{"formula": "TiAl2", "sg": "I41/amd", "xc": "HSEsol", "density of states within about 0.4 eV of the Fermi level [states/eV per atom]": 0.321}